pristine Ta(110), surface Ta atom (bonded to H and 10 Ta, and to C and Ga of the adsorbate; 0.1 Å above the adsorbate-free surface's top heavy atom) beside reacted GaMe3 (split into CH3Ga (on Ta) and 2 × CH3 (on Ta)), 0.81 nm⁻² coverage
functional: r²SCAN ΔSCF on r²SCAN+rVV10 geometries
remark: its lab check passed, but had no case like this; other products may be lower
binding energy of the Ta 4f7/2 photoemission line (zero at the Fermi level, calibrated using one measured line): 21.97 eV
Ta 4f7/2 chemical shift referenced to the substrate's own Ta 4f7/2 line: 0.41 eV
initial-state contribution to the substrate-referenced tantalum 4f7/2 binding-energy shift: 0.45 eV
final-state term of ΔE_B(Ta 4f7/2) relative to the substrate peak: -0.04 eV

bare θ-TaN(0001), ending in Ta, surface Ta atom (bonded to H and 3 N, and to S of the adsorbate; level with the adsorbate-free surface's top heavy atom) beside reacted EtSH (split into C2H5 (on Ta), S (on Ta) and H (on Ta)), 1.12 nm⁻² coverage
functional: PBEsol ΔSCF on r²SCAN+rVV10 geometries
remark: its lab check passed, but had no case like this; the surface is metastable, as it has a lower form; its calibration, in a metal, may not carry over; other products may be lower
binding energy of the Ta 4f7/2 photoemission line (zero at the Fermi level, calibrated using one measured line): 22.79 eV